First-principles data

- tetragonal Hf1 Nb3 Ru2 (space group P4/mmm, no. 123): DFT (LDA) (remark: doubtful: it includes the strain energy of another functional's geometry) mixing energy relative to Hf$_{2}$Ru and Nb$_{2}$Ru in the P4/mmm structure 105.0 meV atom⁻¹